First-principles data

We ran BEEF-vdW on ordered Si₀.₅Ge₀.₅SbSe₃ (R3̄, No. 148) (100% unlike-species pairs, R3̄ ordering) and found that its energy of formation is -0.30 eV per atom.
We ran DFT-HSE06 on Al1 Co1 Hg1 Rh1 (F4̄3m, No. 216) (remark: doubtful: it includes the strain energy of another functional's geometry) and found that its energy of formation is -0.30 eV per atom.
We ran DFT-PBEsol on Rb2TeAt6 (I4/m) and found that its energy of formation is -0.83 eV per atom.
When C₄H₆N₄O₃Se₂ (P1̄, No. 2) is calculated with SevenNet-l3i5+D3(BJ) (machine-learned potential), the energy of formation is -0.17 eV per atom.
When Al4 Nb1 Pt2 W2 (C222, No. 21) is calculated with OFR2 (remark: doubtful: it includes the strain energy of another functional's geometry), the energy of formation is -0.20 eV per atom.
We ran MACE-MPA-0 (machine-learned potential) on Fe2 Mn1 (P3̄m1, No. 164) and found that its energy of formation is 0.06 eV per atom.
Experimentally, TaN (hexagonal) has a formation enthalpy of -251 kJ/mol (298 K). When zinc-blende tantalum(III) nitride is calculated with DFT-r2SCAN, the energy of formation is -0.84 eV per atom.
When Al1 C2 Nb4 (R3̄m, No. 166) is calculated with PET-MAD-S 1.6 (machine-learned potential), the energy of formation is -0.59 eV per atom.
We ran rVV10 on C₁₂H₁₆CdN₂Se₈ (C2/m, No. 12) and found that its energy of formation is 0.06 eV per atom.
When Ge6 Nb1 Ni6 (P6/mmm, No. 191) is calculated with DFT-r2SCAN, the energy of formation is -0.26 eV per atom.
When C1 Ge1 Pb6 (Cmm2, No. 35) is calculated with rev-vdW-DF2 (remark: doubtful: it includes the strain energy of another functional's geometry), the energy of formation is 0.49 eV per atom.
We ran DFT-HSE06 on Al23 V4 (P6₃/mmc, No. 194) (remark: doubtful: it includes the strain energy of another functional's geometry) and found that its energy of formation is -0.22 eV per atom.
When C15 LuNi₂ is calculated with DFT-PBEsol, the energy of formation is -0.50 eV per atom.
When Mo3VSe3Te5 (P3m1) is calculated with rev-vdW-DF2, the energy of formation is -0.41 eV per atom.
We ran DFT-r2SCAN on cobalt monogermanide (CoGe) (P6₃/mmc, No. 194) (wurtzite starting geometry) and found that its energy of formation is 0.42 eV per atom.
We ran BEEF-vdW on UPS (P4/nmm) and found that its energy of formation is -1.28 eV per atom.